Relaxed structures from a DFT study of CH3CHOH adsorbed on Ru(0001) precovered with 5.9 Cl per nm²

They can include metastable forms and reference structures, such as a clean host or a free molecule. Learned potentials proposed many of the starting structures, and made any amorphous part.

A slab (C2Cl6H5ORu64), relaxed in rev-vdW-DF2 with the first 32 atoms held:
78
Lattice="10.8425 0 0 -5.4212 9.3898 0 0 0 22.5" pbc="T T F"
Ru 0 1.565 6
Ru 2.711 1.565 6
Ru 5.421 1.565 6
Ru 8.132 1.565 6
Ru -1.355 3.912 6
Ru 1.355 3.912 6
Ru 4.066 3.912 6
Ru 6.777 3.912 6
Ru -2.711 6.26 6
Ru 0 6.26 6
Ru 2.711 6.26 6
Ru 5.421 6.26 6
Ru -4.066 8.607 6
Ru -1.355 8.607 6
Ru 1.355 8.607 6
Ru 4.066 8.607 6
Ru 1.355 0.783 8.138
Ru 4.066 0.783 8.138
Ru 6.777 0.783 8.138
Ru 9.487 0.783 8.138
Ru 0 3.13 8.138
Ru 2.711 3.13 8.138
Ru 5.421 3.13 8.138
Ru 8.132 3.13 8.138
Ru -1.355 5.477 8.138
Ru 1.355 5.477 8.138
Ru 4.066 5.477 8.138
Ru 6.777 5.477 8.138
Ru -2.711 7.825 8.138
Ru 0 7.825 8.138
Ru 2.711 7.825 8.138
Ru 5.421 7.825 8.138
Ru 8.141 1.549 10.268
Ru -0.002 1.568 10.269
Ru 2.715 1.562 10.261
Ru 5.426 1.564 10.268
Ru -1.352 3.92 10.282
Ru 1.358 3.911 10.273
Ru 4.075 3.904 10.259
Ru 6.781 3.924 10.261
Ru -2.716 6.243 10.277
Ru 0.001 6.258 10.263
Ru 2.71 6.264 10.278
Ru 5.438 6.251 10.273
Ru -4.068 8.606 10.261
Ru -1.333 8.611 10.263
Ru 1.361 8.603 10.283
Ru 4.068 8.606 10.288
Ru 1.375 0.783 12.31
Ru 4.053 0.772 12.313
Ru 6.766 0.8 12.322
Ru 9.521 0.808 12.337
Ru -0.009 3.098 12.333
Ru 2.727 3.143 12.311
Ru 5.439 3.126 12.321
Ru 8.105 3.148 12.315
Ru 4.053 5.44 12.298
Ru -1.356 5.486 12.335
Ru 1.337 5.474 12.344
Ru 0.003 7.809 12.323
Ru 5.438 7.803 12.326
Ru -2.698 7.853 12.291
Ru 6.747 5.526 12.4
Ru 2.719 7.851 12.358
Cl 2.776 0.022 14.26
Cl 6.686 2.346 14.273
Cl 2.901 4.507 14.303
Cl -0.2 6.356 14.294
Cl -0.58 1.958 14.39
C 6.249 6.038 14.447
O 5.682 7.402 14.42
H 5.432 5.356 14.73
Cl 2.777 8.063 14.713
H 4.754 7.445 14.795
H -2.711 6.724 15.296
H 7.817 4.981 15.474
C 7.35 5.977 15.48
H 6.931 6.154 16.487

A slab (C2Cl6H5ORu64), relaxed in rev-vdW-DF2 with the first 32 atoms held:
78
Lattice="10.8425 0 0 -5.4212 9.3898 0 0 0 22.5" pbc="T T F"
Ru 0 1.565 6
Ru 2.711 1.565 6
Ru 5.421 1.565 6
Ru 8.132 1.565 6
Ru -1.355 3.912 6
Ru 1.355 3.912 6
Ru 4.066 3.912 6
Ru 6.777 3.912 6
Ru -2.711 6.26 6
Ru 0 6.26 6
Ru 2.711 6.26 6
Ru 5.421 6.26 6
Ru -4.066 8.607 6
Ru -1.355 8.607 6
Ru 1.355 8.607 6
Ru 4.066 8.607 6
Ru 1.355 0.783 8.138
Ru 4.066 0.783 8.138
Ru 6.777 0.783 8.138
Ru 9.487 0.783 8.138
Ru 0 3.13 8.138
Ru 2.711 3.13 8.138
Ru 5.421 3.13 8.138
Ru 8.132 3.13 8.138
Ru -1.355 5.477 8.138
Ru 1.355 5.477 8.138
Ru 4.066 5.477 8.138
Ru 6.777 5.477 8.138
Ru -2.711 7.825 8.138
Ru 0 7.825 8.138
Ru 2.711 7.825 8.138
Ru 5.421 7.825 8.138
Ru 0.013 1.57 10.261
Ru 2.715 1.563 10.264
Ru 5.435 1.563 10.271
Ru 8.133 1.563 10.281
Ru -1.359 3.901 10.274
Ru 1.362 3.91 10.262
Ru 4.066 3.918 10.272
Ru 6.793 3.909 10.284
Ru -2.716 6.253 10.275
Ru 0.014 6.267 10.267
Ru 2.72 6.26 10.266
Ru 5.425 6.255 10.264
Ru -4.062 8.61 10.27
Ru -1.359 8.602 10.261
Ru 1.364 8.589 10.275
Ru 4.059 8.604 10.27
Ru 6.789 0.738 12.331
Ru 1.336 0.79 12.319
Ru 4.062 0.796 12.309
Ru 9.541 0.801 12.312
Ru 2.735 3.128 12.319
Ru 5.406 3.127 12.31
Ru 0.016 3.155 12.31
Ru -1.337 5.46 12.303
Ru 1.351 5.474 12.317
Ru 4.076 5.507 12.332
Ru 6.752 5.483 12.332
Ru -2.689 7.832 12.32
Ru -0.046 7.832 12.326
Ru 5.419 7.8 12.316
Ru 8.116 3.119 12.363
Ru 2.689 7.863 12.385
Cl 4.034 2.418 14.273
Cl 0.08 4.678 14.255
Cl 5.423 6.212 14.29
O 6.989 0.289 14.422
Cl 0.102 0.759 14.383
Cl -1.436 7.99 14.372
C 2.456 8.493 14.449
Cl 7.901 3.135 14.713
H 7.427 1.101 14.81
H 3.45 8.846 14.755
H 0.924 7.155 15.248
H 2.606 6.622 15.488
C 1.941 7.499 15.463
H 1.944 7.958 16.469

A slab (C2Cl6H5ORu64), relaxed in rev-vdW-DF2 with the first 32 atoms held:
78
Lattice="10.8425 0 0 -5.4212 9.3898 0 0 0 22.5" pbc="T T F"
Ru 0 1.565 6
Ru 2.711 1.565 6
Ru 5.421 1.565 6
Ru 8.132 1.565 6
Ru -1.355 3.912 6
Ru 1.355 3.912 6
Ru 4.066 3.912 6
Ru 6.777 3.912 6
Ru -2.711 6.26 6
Ru 0 6.26 6
Ru 2.711 6.26 6
Ru 5.421 6.26 6
Ru -4.066 8.607 6
Ru -1.355 8.607 6
Ru 1.355 8.607 6
Ru 4.066 8.607 6
Ru 1.355 0.783 8.138
Ru 4.066 0.783 8.138
Ru 6.777 0.783 8.138
Ru 9.487 0.783 8.138
Ru 0 3.13 8.138
Ru 2.711 3.13 8.138
Ru 5.421 3.13 8.138
Ru 8.132 3.13 8.138
Ru -1.355 5.477 8.138
Ru 1.355 5.477 8.138
Ru 4.066 5.477 8.138
Ru 6.777 5.477 8.138
Ru -2.711 7.825 8.138
Ru 0 7.825 8.138
Ru 2.711 7.825 8.138
Ru 5.421 7.825 8.138
Ru 5.417 1.546 10.271
Ru 0.005 1.572 10.266
Ru 2.716 1.574 10.275
Ru 8.131 1.561 10.26
Ru -1.357 3.909 10.271
Ru 1.351 3.904 10.278
Ru 4.059 3.92 10.272
Ru 6.785 3.921 10.279
Ru -2.713 6.256 10.264
Ru 0.006 6.259 10.276
Ru 2.722 6.251 10.275
Ru 5.441 6.252 10.268
Ru -4.055 8.596 10.263
Ru -1.353 8.605 10.274
Ru 1.359 8.599 10.273
Ru 4.067 8.61 10.259
Ru 1.335 0.78 12.307
Ru 4.047 0.751 12.332
Ru 6.8 0.798 12.32
Ru 9.5 0.777 12.31
Ru 2.725 3.129 12.333
Ru 5.387 3.117 12.297
Ru 8.118 3.089 12.332
Ru -0.019 3.157 12.338
Ru -1.366 5.428 12.332
Ru 1.386 5.495 12.32
Ru 4.114 5.505 12.336
Ru -2.707 7.811 12.323
Ru -0.001 7.828 12.347
Ru 2.704 7.809 12.308
Ru 5.436 7.852 12.303
Ru 6.746 5.469 12.382
Cl 0.015 0.022 14.259
Cl 1.699 6.98 14.332
Cl -1.515 8.519 14.313
Cl 7.439 1.876 14.39
Cl 3.888 2.674 14.409
Cl -0.616 4.329 14.393
C 6.125 5.333 14.441
O 4.661 5.613 14.449
H 6.242 4.279 14.733
H 4.21 4.841 14.869
H -4.129 7.281 15.242
H -2.969 5.958 15.511
C 6.804 6.212 15.466
H 6.365 6.029 16.464
